{"formula": "amorphous InGaZnO4", "case": "Ga atom (with a share of the trapped electrons; neighbours O at 1.84, 1.97 and 2.02 Å; nearest metal Zn at 2.58 Å; 1.48 Å from the defect) at an O vacancy holding one H (charge -1; as H on metal; the missing O was bonded to 1 In and 2 Ga; nearest metals Ga at 1.5 Å, Zn at 1.6 Å, Zn at 2.3 Å, Ga at 2.5 Å and Ga at 3.0 Å)", "xc": "LAK ΔSCF on r²SCAN geometries", "remark": "not checked against measurements; a learned potential made the glass; metals trap two of the electrons, and in HSE06 such forms are almost never as stable as charge +1; without the cell's charged background, about 0.2 eV higher per unit of positive charge", "ΔEB(Ga 2p) with respect to the pristine-film Ga average [eV]": -0.53}
{"formula": "a-Ga2O3", "case": "Ga atom (neighbours O at 1.86, 1.87, 1.95 and 2.17 Å; H at 1.57 Å; nearest metal Ga at 2.85 Å; 1.58 Å from the defect) at interstitial H (charge -1; as H on metal; nearest metals Ga at 1.6 Å, Ga at 2.8 Å, Ga at 2.9 Å, Ga at 3.0 Å and Ga at 3.2 Å)", "xc": "r²SCAN ΔSCF", "remark": "not checked against measurements; a learned potential made the glass; usually not the lowest form at this charge; without the cell's charged background, about 0.2 eV higher per unit of positive charge", "ΔEB(Ga 2p) with respect to the pristine-film Ga average [eV]": -0.60}